DFT results

DFT-HSE06 predicts that Zn3HgCd6S2Te8 (P1) has a formation energy of -0.58 eV per atom.
HSE06+D3 predicts that CClF3 (Cmc21) (P = 4 GPa) has a calculated band gap of 8.80 eV.